DFT results

| formula | space group | theory | result |
|---|---|---|---|
| FePd9Ti2 | P4/mmm, tetragonal | r2SCAN meta-GGA | electrons per atom (filled shells, Ti 3d) 2.6; band centre from the Fermi level (filled shells, Ti 3d) -2.59 eV; electrons per atom (filled shells, Fe 3d) 6.3; band centre from the Fermi level (filled shells, Fe 3d) -4.15 eV; electrons per atom (filled shells, Pd 4d) 9.3; band centre from the Fermi level (filled shells, Pd 4d) -3.08 eV |
| Ag3Sc2Se6Y | C2/m, monoclinic | r2SCAN meta-GGA | electrons per atom (filled shells, Ag 4d) 9.9; band centre from the valence band top (filled shells, Ag 4d) -3.21 eV; electrons per atom (filled shells, Y 4d) 1.8; electrons per atom (filled shells, Sc 3d) 1.6; electrons per atom (filled shells, Se 4p) 4.8; band centre from the valence band top (filled shells, Se 4p) -2.66 eV |
| AlS3Y | R-3, rhombohedral | r2SCAN meta-GGA | electrons per atom (filled shells, Y 4d) 1.7; electrons per atom (filled shells, Al 3p) 1.6; electrons per atom (filled shells, S 3p) 4.8; band centre from the valence band top (filled shells, S 3p) -1.97 eV |
| Eu2LiO4Sm | Pnma, orthorhombic | r2SCAN meta-GGA | electrons per atom (filled shells, O 2p) 4.9; band centre from the Fermi level (filled shells, O 2p) -4.95 eV |
| CFe3Ga | R-3m, rhombohedral | r2SCAN meta-GGA | electrons per atom (filled shells, Fe 3d) 6.6; band centre from the Fermi level (filled shells, Fe 3d) -3.04 eV; electrons per atom (filled shells, Ga 4s) 1.3; band centre from the Fermi level (filled shells, Ga 4s) -7.65 eV; electrons per atom (filled shells, Ga 4p) 2.6; band centre from the Fermi level (filled shells, Ga 4p) -3.82 eV |
| C16H13Cl2N3S | C2/c | r2SCAN+rVV10 | electrons per atom (filled shells, C 2p) 2.6; band centre from the valence band top (filled shells, C 2p) -5.65 eV; electrons per atom (filled shells, H 1s) 0.7; band centre from the valence band top (filled shells, H 1s) -6.68 eV; electrons per atom (filled shells, N 2p) 3.4; band centre from the valence band top (filled shells, N 2p) -5.03 eV |
| BiInO6Ru | P-31c, trigonal | r2SCAN meta-GGA | electrons per atom (filled shells, Bi 6s) 1.6; band centre from the Fermi level (filled shells, Bi 6s) -8.77 eV; electrons per atom (filled shells, Bi 6p) 1.2; band centre from the Fermi level (filled shells, Bi 6p) -4.51 eV; electrons per atom (filled shells, In 5s) 0.5; band centre from the Fermi level (filled shells, In 5s) -5.35 eV |
| GeNi2Te | Pmmn, orthorhombic | r2SCAN meta-GGA | electrons per atom (filled shells, Te 5s) 1.8; band centre from the Fermi level (filled shells, Te 5s) -12.50 eV; electrons per atom (filled shells, Te 5p) 4.2; band centre from the Fermi level (filled shells, Te 5p) -4.70 eV |
| BaMnCoAs2 | I-4m2 | r2SCAN meta-GGA | electrons per atom (filled shells, As 4s) 1.7; band centre from the Fermi level (filled shells, As 4s) -11.09 eV; electrons per atom (filled shells, As 4p) 4.4; band centre from the Fermi level (filled shells, As 4p) -3.06 eV |
| U2(C2O4)F6·2H2O | C2/c | r2SCAN+U | electrons per atom (filled shells, C 2p) 1.8; band centre from the valence band top (filled shells, C 2p) -7.19 eV; electrons per atom (filled shells, O 2p) 4.7; band centre from the valence band top (filled shells, O 2p) -4.37 eV; electrons per atom (filled shells, F 2p) 5.5; band centre from the valence band top (filled shells, F 2p) -4.41 eV |
| ZnBeSe2 | Cm | r2SCAN meta-GGA | electrons per atom (filled shells, Zn 3d) 10; band centre from the valence band top (filled shells, Zn 3d) -6.48 eV; electrons per atom (filled shells, Se 4p) 4.8; band centre from the valence band top (filled shells, Se 4p) -2.72 eV |
| Ni3PY2 | Fmmm, orthorhombic | r2SCAN meta-GGA | electrons per atom (filled shells, Y 4d) 2.1; band centre from the Fermi level (filled shells, Y 4d) -2.60 eV; electrons per atom (filled shells, Ni 3d) 8.9; band centre from the Fermi level (filled shells, Ni 3d) -1.98 eV; electrons per atom (filled shells, P 3p) 3.9; band centre from the Fermi level (filled shells, P 3p) -4.19 eV |
| Ti4Fe3Ni | Pmmm | r2SCAN meta-GGA | electrons per atom (filled shells, Ti 3d) 2.9; band centre from the Fermi level (filled shells, Ti 3d) -2.21 eV; electrons per atom (filled shells, Fe 3d) 6.9; band centre from the Fermi level (filled shells, Fe 3d) -1.96 eV; electrons per atom (filled shells, Ni 3d) 8.8; band centre from the Fermi level (filled shells, Ni 3d) -2.74 eV |
| C18H4N2O4 | P21/c | r2SCAN+rVV10 | electrons per atom (filled shells, N 2p) 3.5; band centre from the valence band top (filled shells, N 2p) -2.99 eV |
| Y3Ir4Ge13 | Pm-3n | r2SCAN meta-GGA | electrons per atom (filled shells, Y 4d) 2.1; band centre from the Fermi level (filled shells, Y 4d) -3.61 eV; electrons per atom (filled shells, Ir 5d) 8.0; band centre from the Fermi level (filled shells, Ir 5d) -3.75 eV; electrons per atom (filled shells, Ge 4s) 1.5; band centre from the Fermi level (filled shells, Ge 4s) -8.72 eV |
| KMnO12P4 | C2/m, monoclinic | r2SCAN+U | electrons per atom (filled shells, K 3p) 6.0; band centre from the valence band top (filled shells, K 3p) -10.67 eV; electrons per atom (filled shells, Mn 3d) 4.8; band centre from the valence band top (filled shells, Mn 3d) -3.42 eV; electrons per atom (filled shells, P 3p) 1.1; band centre from the valence band top (filled shells, P 3p) -6.09 eV |